Calculated properties

When the adsorbed product of the step Si-H* + SiH2(NEt2)2 → Si-SiH2(NEt2)* + HNEt2 on Si₀.₅Ge₀.₅(100)(2×1) surface with one hydrogen atom bonded to each end of every dimer (adsorbate coverage of 0.82 per nm²) is calculated with r2SCAN on r2SCAN+rVV10 geometries (remark: one random arrangement of the alloy; the product may have lower forms), the adsorption-induced vacuum level shift ΔE_vac (relative to the surface without adsorbate) is -0.31 eV.
When intact adsorbed InMe2(OiPr) on α-cristobalite SiO2(101) with 4.9 single silanols per nm² (coverage 0.61 per nm²) is calculated with r2SCAN on r2SCAN+rVV10 geometries (remark: at best metastable, as a reacted form is lower), the adsorption-induced vacuum level shift ΔE_vac (relative to the surface without adsorbate) is -0.51 eV.
We ran r2SCAN on r2SCAN+rVV10 geometries on intact adsorbed acetic acid on a-Ta₂O₅ with OH coverage of 4.7 nm⁻² (adsorbate coverage of 0.79 per nm²) (remark: one small patch, and a learned potential made the glass; the surface is metastable, as it has a lower form; at best metastable, as a reacted form is lower) and found that its adsorption-induced vacuum level shift ΔE_vac (relative to the surface without adsorbate) is -0.19 eV.
We ran r2SCAN on r2SCAN+rVV10 geometries on reacted PCl3 (split into Cl2P (on Si) and Cl (on Si)) on Si(100)-(2×1) slab with one OH at the same end of every dimer in a row and one H at the opposite end (adsorbate coverage of 0.85 per nm²) (remark: the surface is metastable, as it has a lower form; other products may be lower) and found that its adsorption-induced vacuum level shift ΔE_vac (relative to the surface without adsorbate) is 0.44 eV.
When intact adsorbed MoO2Cl2 on aminated m-HfO₂(001) (3.8 μ-NH₂ nm⁻², 3.8 μ-OH nm⁻²) (adsorbate coverage of 0.95 per nm²) is calculated with r2SCAN on r2SCAN+rVV10 geometries (remark: the surface is metastable, as it has a lower form), the adsorption-induced vacuum level shift ΔE_vac (relative to the surface without adsorbate) is 1.24 eV.
We ran r2SCAN on r2SCAN+rVV10 geometries on reacted C2H6 (split into C2H5 (on Si) and H (on N)) on bare (0001) face of beta-Si₃N₄ (adsorbate coverage of 0.67 per nm²) (remark: the surface is metastable, as it has a lower form; other products may be lower) and found that its adsorption-induced vacuum level shift ΔE_vac (relative to the surface without adsorbate) is -0.25 eV.
We ran r2SCAN on r2SCAN+rVV10 geometries on reacted SiHCl3 (split into Cl2HSi (on O) and Cl (on La)) on hexagonal La₂O₃(0001) hydroxylated to 10.0 OH groups/nm² (adsorbate coverage of 0.83 per nm²) (remark: one of several forms of this termination; the surface is metastable, as it has a lower form; other products may be lower) and found that its adsorption-induced vacuum level shift ΔE_vac (relative to the surface without adsorbate) is 1.01 eV.
When intact adsorbed TiCl4 on anatase TiO₂(001) hydroxylated to 4.7 terminal OH groups/nm² (adsorbate coverage of 0.78 per nm²) is calculated with r2SCAN on r2SCAN+rVV10 geometries (remark: the real surface's full reconstruction is left out; a bond of the surface opens), the adsorption-induced vacuum level shift ΔE_vac (relative to the surface without adsorbate) is -0.04 eV.
When reacted F2 (split into 2 × F (on Al)) on a-Al₂O₃ (7.2 F/nm²) (adsorbate coverage of 0.90 per nm²) is calculated with r2SCAN on r2SCAN+rVV10 geometries (remark: one small patch, and a learned potential made the glass; the surface is metastable, as it has a lower form; other products may be lower), the adsorption-induced vacuum level shift ΔE_vac (relative to the surface without adsorbate) is 0.08 eV.
When intact adsorbed AlCl3 on hydroxylated w-ZnO(0001) with a bridging OH coverage of 5.6 nm⁻² (adsorbate coverage of 0.92 per nm²) is calculated with r2SCAN on r2SCAN+rVV10 geometries (remark: the slab has an unscreened polarization field; partly dissociated, with a bond stretched by over 18%; at best metastable, as a reacted form is lower; a bond of the surface opens), the adsorption-induced vacuum level shift ΔE_vac (relative to the surface without adsorbate) is 2.41 eV.
When reacted NF3 (split into N2 (with N from the slab, on Ga) and 3 × F (on Ga)) on bare GaN(10-10) (coverage 1.01 per nm²) is calculated with r2SCAN on r2SCAN+rVV10 geometries (remark: other products may be lower), the adsorption-induced vacuum level shift ΔE_vac (relative to the surface without adsorbate) is 0.82 eV.